Hf₂TiRh (space group P4/mmm), with the lattice vectors of Hf₂MnRh by PET-OMat-S (machine-learned potential) → lowest optical phonon at the zone centre (negative if imaginary) 101.7 cm⁻¹
Sc₆Sn₂C (space group P-3m1), with the lattice vectors of Sc₆Sn₂O by hybrid DFT (HSE06) → theoretical band gap 0.00 eV
Cu₂AgAu (space group P2/m), with the lattice vectors of Pd₂AgAu by DFT (PBEsol) → density of states within about 0.2 eV of the Fermi level 0.324 states/eV per atom, mean Fermi velocity 10.25 10⁵ m/s
CuGaC₄N₄ (space group P-43m), under uniaxial strain of +1.5% in the [111] direction, other dimensions fixed by DFT (r2SCAN) → static dielectric constant 3.3
HfV₂Rh₉ (space group P-3m1), (0001) plane strained biaxially by +1.6% by MACE-MPA-0 (machine-learned potential) → energy relative to the unstrained cell 10.90 meV/atom, mean in-plane stress, positive in tension 7.263 GPa
Cd₃Cu₃S₂Se₄ (space group P-3m1) by TM (remark: doubtful) → density of states within about 0.4 eV of the Fermi level 0.353 states/eV per atom
SrMg₂O₃ (space group Immm) by r²SCAN+D4 → static dielectric constant 13.8
Hf3Cu (space group P4/mmm) by optPBE-vdW → lowest optical phonon at the zone centre (negative if imaginary) 77.66 cm⁻¹